reaction Ru(PhEt)* → Ru* + PhEt* on Ru(10-15), PhEt: ethylbenzene; harmonic transition-state theory on optB88-vdW//rev-vdW-DF2 (remark: the same calculation in rev-vdW-DF2 missed its lab check on barriers; the barrier may be too low, as DFT didn't follow the whole path); log10 of the forward rate constant in s⁻¹ (200 °C): 3.4; log10 of the forward rate constant in s⁻¹ (300 °C): 5.0; log10 of the forward rate constant in s⁻¹ (400 °C): 6.2; log10 of the backward rate constant in s⁻¹ (300 °C, per site at unit coverages): 6.5
the reaction Mo((CH3)3CNH)((CH3)3CN)(NH)* → Mo((CH3)3CN)(NH)* + (CH3)3CNH* on Mo/N-terminated β-Mo2N(001); harmonic transition-state theory on r2SCAN+rVV10//rev-vdW-DF2 (remark: the same calculation in rev-vdW-DF2 missed its lab check on barriers; the program warned about an electronic state); log10 of the forward rate constant in s⁻¹ (200 °C): 7.6; log10 of the forward rate constant in s⁻¹ (300 °C): 8.5; log10 of the forward rate constant in s⁻¹ (400 °C): 9.1; log10 of the backward rate constant in s⁻¹ (300 °C, per site at unit coverages): 7.8
alpha-aluminum(III) oxide, F(O)–V(Al) center, charge 0, spin 1, about C1 symmetry, nucleus: Al with 6 O at 1.82 to 1.98 Å, 1.93 Å from the atom with the most spin; PBEsol on HSE06 geometries (remark: the isotropic part lacks core polarization); isotropic ²⁷Al hyperfine coupling a: -9.28 MHz; axial ²⁷Al hyperfine coupling b (A∥ = a + 2b): 0.45 MHz
H-covered Al(100) at a coverage of 6.3 H atoms/nm², starting from the clean surface, 1.27 nm² supercell; RPBE//r2SCAN+rVV10 (remark: r2SCAN+rVV10 missed its lab check on level shifts); work function: 4.15 eV; change in work function from the unmodified surface: -0.08 eV
gas-phase oxidative addition Rh(C2H4)2(acac) + SiH4 → RhH(C2H4)2(SiH3)(acac), acac: acetylacetonate; PBE0-D3(BJ)//ωB97X-D3(BJ) (remark: the same calculation in ωB97M-V missed its lab check on transition metals' reaction enthalpies); reaction enthalpy at 298 K: -3.8 kJ/mol
clean Pt(111) surface, one impact of a neutral 6.8 eV Xe atom, 45° off-normal incidence, aimed along a line 1.61 Å from one top-layer Pt atom and 1.20 Å from another, substrate temperature 0 K, depths relative to the highest substrate atom, negative above it; r2SCAN molecular dynamics (remark: one trajectory, not a mean); distance from the projectile to its nearest atom (at 1.3 fs): 4.45 Å; distance from the projectile to its nearest atom (at 24 fs): 3.90 Å; distance from the projectile to its nearest atom (at 44.4 fs): 3.36 Å; distance from the projectile to its nearest atom (at 64.8 fs): 2.86 Å; distance from the projectile to its nearest atom (at 85.6 fs): 2.46 Å; distance from the projectile to its nearest atom (at 103.6 fs): 2.31 Å
gaseous SiEt(NMe2), name: (dimethylamido)(ethyl)silicon; PBE0-D3(BJ)//ωB97X-D3(BJ) (remark: not checked against measurements); vertical ionization energy: 7.68 eV; adiabatic ionization energy: 7.29 eV
interstitial O in amorphous InGaZnO4 of low density (4.75 g/cm³), at a site where it rests at charge 0 as a peroxide ion, with O bonded to Ga at 1.91 Å, Zn at 2.03 Å, and O bonded to Ga at 1.89 Å, Zn at 2.20 Å; DD-PBE0 (remark: a learned potential made the glass; not checked against measurements, and a related check on crystals missed; a single hole may be bound too weakly; one site in one model; a lower form of another sort isn't counted); transition level below conduction band (0/-1): 1.06 eV; transition level below conduction band (-1/-2): 2.14 eV; transition level above valence band (0/-1): 3.21 eV; transition level above valence band (-1/-2): 2.13 eV
monoclinic hafnium(IV) oxide, Si(Hf)–Sn(Hf) center, charge 0, C1 symmetry, local vibrational mode: the highest of 3, mainly a stretch of O-Si; r2SCAN (remark: its lab check passed, but had no case like this); harmonic wavenumber: 886 cm-1; harmonic wavenumber (³⁰Si in place of ²⁸Si at the defect's Si): 877 cm-1
alpha-quartz silicon(IV) oxide [P3221], Ga(Si) defect, μ_tot(q = 0) = 1 μB, μ_tot(q = -1) = 0 μB; HSE06 (remark: such barriers missed their lab check, and real ones can be far lower); Marcus capture barrier (hole capture at charge -1): 0.00 eV
amorphous InGaZnO_x (In/Ga/Zn molar ratio 2/2/1), mean spectrum of 8 random O atoms, defect-free quenched configuration #1, spectral broadening 1 eV, measured ZnO peak used as the energy calibration standard; r2SCAN with half a core hole (remark: such values missed their lab check; a learned potential made the glass); onset of the O K-edge absorption (where the cross-section reaches 0.25 Mb): 531.91 eV; centroid of the O K-edge absorption (over 528 to 548 eV): 538.63 eV; peak energy of the O K-edge absorption (1st of 2 peaks): 534.1 eV; peak energy of the O K-edge absorption (2nd of 2 peaks): 537.5 eV
amorphous InGaZnO_x (In/Ga/Zn molar ratio 4/1/1), In atom (neighbours O at 2.07, 2.11, 2.16, 2.20 and 2.46 Å; nearest metal In at 3.05 Å; 2.33 Å from the defect) at an O vacancy (charge +1; the missing O was bonded to 4 In; nearest metals In at 2.2 Å, In at 2.3 Å, In at 2.5 Å, In at 2.7 Å and Ga at 3.3 Å); r2SCAN (remark: not checked against measurements; a learned potential made the glass; it may ionize in a larger cell; this method's Ga and In couplings were 30 to 70% too small in two measured radicals; the isotropic part lacks core polarization; this form is never the stable one in HSE06); isotropic ¹¹⁵In hyperfine coupling: 1289 MHz; principal ¹¹⁵In hyperfine value (smallest in size): 1255 MHz; principal ¹¹⁵In hyperfine value (middle in size): 1257 MHz; principal ¹¹⁵In hyperfine value (largest in size): 1356 MHz
amorphous InGaZnO_x (In/Ga/Zn molar ratio 1/1/4), Zn atom (bonded to 4 O; 3.21 Å from the defect) at an O vacancy holding two H (charge +2; as one H on metal and a hydroxyl; the missing O was bonded to 1 Ga and 2 Zn; nearest metals Ga at 1.8 Å, Zn at 1.9 Å, Zn at 2.9 Å, Ga at 3.3 Å and Zn at 3.4 Å); r2SCAN (remark: such values missed their lab check; a learned potential made the glass; the sign means little, as η is near 1); quadrupole coupling C_Q of ⁶⁷Zn: 14.0 MHz; field-gradient asymmetry η: 0.98
the gas-phase dissociative electron attachment e⁻ + In(allyl)Me → In(allyl) + CH3⁻; CCSD(T)//ωB97X-D3(BJ) (remark: not checked against measurements; a structure keeps a stray imaginary mode); thermochemical threshold energy at 0 K: 0.74 eV
niobium monophosphide [I41md], freestanding nanowire (growth direction [100], diameter 0.61 nm), Nb3P3 per period, 6 atoms in total; PBEsol on rescaled r2SCAN geometries; density of states at the Fermi level: 0.656 states/(eV atom)
wurtzite GaN with Ca on 8.33% of the cation sites and Sn on 8.33% of the cation sites, stress-free, one quasi-random Ga40Ca4Sn4N48 cell; LDA (remark: not checked against measurements); longitudinal sound speed along c at open circuit: 7.42 km/s
hydrogen-terminated germanium (100)-(2×1) with one hydrogen atom at each end of every dimer, band of the bend of GeH bonded to three Ge (2 modes per cell) at the reacting site before the step Ge-H* + SiMe3(NMe2) → Ge-SiMe3* + HNMe2, 1.3 nm² surface cell; PBEsol (remark: not checked against measurements; rough, from few k-points); infrared intensity (per cell, summed over both in-plane directions): 1100 km/mol
hydroxylated monoclinic ZrO2(-111), with 4.5 bridging OH per nm², reaction Hf(NO3)4 → Hf(NO3)3* + NO3*, 1.33 nm² cell; optB88-vdW//r2SCAN+rVV10 (remark: r2SCAN+rVV10 missed its lab check on barriers; a higher saddle may lie on the way; includes a rearrangement of the surface; the adsorbed molecule has a nearly broken bond); activation barrier (from the adsorbed state): 0.77 eV
gaseous SbEtCl, name: chloro(ethyl)antimony; ωB97M-V//ωB97X-D3(BJ) (remark: not checked against measurements); adiabatic ionization energy: 7.80 eV
reaction Ti(N(CH3)2)Cl* → TiCl* + N(CH3)2* on Al-terminated Al3Ti(110); RPBE//rev-vdW-DF2 (remark: this method puts whole depositions too far uphill; the program warned about an electronic state); reaction energy (each species adsorbed separately): 0.24 eV
the gas-phase reaction AsEt3 + H2O → AsEt2(OH) + C2H6; ωB97M(2)//PBE0-D3(BJ) (remark: not checked against measurements); reaction enthalpy at 298 K: -24.9 kJ/mol
β-Si3N4(0001) with respective NH2 and NH surface densities of 6.0 and 6.0 nm⁻², reaction N-SiH2(NEt2)* + N → N-SiH2(NEtCHMe)* + NH (hydrogen abstraction by a radical; following N-H* + SiH2(NEt2)2 → N-SiH2(NEt2)* + HNEt2; the grafted Si is bonded to one NH of the surface), cell area 1.50 nm²; HSE06-D3(BJ)//r2SCAN+rVV10 (remark: not checked against measurements); activation barrier (from the adsorbed state): 0.47 eV; transition-state energy (relative to the separated reactants): 0.46 eV; reverse barrier (from the adsorbed products): 0.30 eV; overall barrier (largest rise from any state to a later one, desorption included): 0.47 eV
α-AlF3(01-12) with one added AlF3 unit, reaction Al* + 3 F* + SiH4(g) → AlHF2(g) + SiH3F(g) at the added Al atom (originally bonded to 5 F), 1.92 nm² cell; rev-vdW-DF2//r2SCAN+rVV10 (remark: r2SCAN+rVV10 missed its lab check on which materials etch); overall reaction energy per atom removed: 3.27 eV
H-covered Si(100)-(2×1) at 1 ML (one H per dimer atom), reaction Si-H* + ZrCl4 → Si-ZrCl3* + HCl (ligand exchange on a hydrogen-ended surface), 1.18 nm² supercell; transition-state theory on HSE06-D3(BJ)//r2SCAN+rVV10 (remark: not checked against measurements; the products lie above the transition state); log10 of the rate of crossing the barrier in s⁻¹ (from the gas at 1 Torr, per free site, 100 °C): -10.2; log10 of the rate of crossing the barrier in s⁻¹ (from the gas at 1 Torr, per free site, 200 °C): -7.6; log10 of the rate of crossing the barrier in s⁻¹ (from the gas at 1 Torr, per free site, 300 °C): -5.9; log10 of the rate of crossing the barrier in s⁻¹ (from the gas at 1 Torr, per free site, 400 °C): -4.7; log10 of the rate constant of crossing the barrier in s⁻¹ (from the adsorbed state, 100 °C): -7.6; log10 of the rate constant of crossing the barrier in s⁻¹ (from the adsorbed state, 200 °C): -3.2